Calculations on Hg₃(AsO₄)Cl (space group No. 198) with r2SCAN with spin–orbit coupling yield a SOC-induced valence-band spin splitting of 3 meV and a spin-orbit-induced spin splitting in the conduction band of 7 meV.